[DFT-HSE06] Au2Ga5 (space group C2/c): computed bandgap = 0.00 eV
[WC] C14 Laves phase ScTc2 (space group P63/mmc), (10-10) surface, 9.0 Å film (remark: doubtful: it includes the strain energy of another functional's geometry): specific surface energy = 2.33 J/m²
[PBEsol+D3(BJ)] NaTeAsO5 (space group P-1) (remark: doubtful: it includes the strain energy of another functional's geometry): heat of formation = -1.40 eV/atom
[DFT-PBEsol] NbMoS4, Al_Mo center in a sheet, biaxial strain ε∥ = +4%, Al doping level 16.7%: work function Φ = 6.13 eV
[DFT (LDA)] MgCd2O3(100) (space group Cmc2_1), 10.5-Å-thick slab (remark: doubtful: it includes the strain energy of another functional's geometry): specific surface energy = 1.10 J/m²
[DFT-r2SCAN] Nb5Se4(001) (space group I4/m), 6.8-Å-thick slab: average DOS within approximately ±0.2 eV of the Fermi level = 0.525 states/eV per atom
[DFT-r2SCAN] Sn4GeSi9 (space group Cm), neutral Sn vacancy (site 4 of 4), 42-atom cell, from the pure elements (remark: doubtful: a label or description may not fit the structure that was computed): energy of formation = 1.90 eV
[DFT-PBEsol] TaRhAl2 (space group P4/mmm): K0 = 184 GPa
[DFT-r2SCAN] YbAu2Si2(100) (space group I4/mmm), 10.6-Å-thick slab: specific surface energy = 1.12 J/m²
[DFT-PBEsol] TiNbWO8 (space group Amm2): average DOS within approximately ±0.4 eV of the Fermi level = 0.468 states/eV per atom, DOS spin polarization near EF = -36.08 %, maximum spin magnetic moment on a single atom = 0.274 Bohr magnetons
[DFT-HSE06] SrCo2Ga2(100) (space group I4/mmm), 4.1-Å-thick slab: average DOS within approximately ±0.2 eV of the Fermi level = 0.396 states/eV per atom, maximum spin magnetic moment on a single atom = 2.006 Bohr magnetons
[evGW0@r2SCAN] Cs2CaH4 (space group I4/mmm): computed bandgap = 5.90 eV
[HSEsol] ZrAgZn2 (space group Cmcm): computed bandgap = 0.00 eV
[DFT-HSE06] Mg2Zn5STe6 (space group R3m), V_Te⁰ center (site 6 of 6), 42 atoms/cell (remark: doubtful: the cells may differ in a second way, such as a distortion that only some of them made, so their differences needn't come from the stated change): computed max. energy gap near EF = 2.012 eV, computed E_LUMO − E_HOMO = 2.012 eV
[MVS] TiTaNi2Si2 (space group Amm2), (010) surface, 5.9 Å film: work function Φ = 4.54 eV
[vdW-DF3-opt2] V2Rh3(110) (space group Immm), 8.6-Å-thick slab: average DOS within approximately ±0.2 eV of the Fermi level = 1.177 states/eV per atom
[WC] Zr4GeC2S(11-20) (space group P-6m2), 8.4-Å-thick slab: average DOS within approximately ±0.2 eV of the Fermi level = 0.498 states/eV per atom
[DFT-PBEsol] Mg3PdCu (space group Cmcm), Mg_Cu⁰ center, 30 atoms/cell: average DOS within approximately ±0.4 eV of the Fermi level = 0.322 states/eV per atom
[DFT-PBEsol] Na4InBr5(100) (space group I4/m), 14.4-Å-thick slab: EA = 1.98 eV
[DFT-r2SCAN] chalcopyrite cadmium silicon arsenide, Ag_Si center, 1 of 8 replaced: energy of substitution = 2.44 eV
[r2SCAN+rVV10] KH2CoPO5 (space group Pmn21): maximum spin magnetic moment on a single atom = 2.652 Bohr magnetons
[DFT-r2SCAN] Ba2Au2SnAs (space group P-6m2), Ga_As center, 1 of 4 replaced: length of lattice vector a = 4.677 angstrom, unit-cell edge length c = 9.480 angstrom, average bond length at the dopant site (3 nearest neighbors) = 2.567 angstrom, volume change per atom = 0.160 %
[DFT-HSE06] TiMo7 (space group P4/mmm), neutral Mo-on-Ti antisite, 32-atom cell: average DOS within approximately ±0.4 eV of the Fermi level = 0.409 states/eV per atom
[r2SCAN+D3(BJ)] TaWSSe3 (space group P3m1), Ga substituting for W (next to 6 Se), 1 in 6: energy of substitution = 3.55 eV